DFT results

## originally adsorbate-free Ge(100) with buckled dimer rows in p(2×2) order, with 1.6 O nm⁻² added by adsorption, 1.28 nm² supercell
r2SCAN+rVV10 results
remark: a rebuilt layer, which a real surface needn't reach; from a provisional projection
pre-modification mean ICOHP of the Ge-Ge back bonds that survive, at surface Ge that becomes bonded to 2 added O: -4.93 eV
average back-bond ICOHP to Ge after surface modification (unbroken bonds, surface Ge with 2 added O): -4.90 eV